Computed values

* monoclinic HfO$_2$ (space group P2$_1$/c), nearest-neighbor W$_\text{Hf}$–La$_\text{Hf}$ pair, charge +2, spin 1/2, about C1 symmetry, nucleus: Hf with 7 O at 2.01 to 2.56 Å, 2.56 Å from the atom with the most spin: r2SCAN on HSE06 geometries (remark: the isotropic part lacks core polarization) A$_{iso}$(¹⁷⁷Hf) -17.2 MHz, dipolar ¹⁷⁷Hf hyperfine coupling constant T (A∥ = a$_{iso}$ + 2T) -0.75 MHz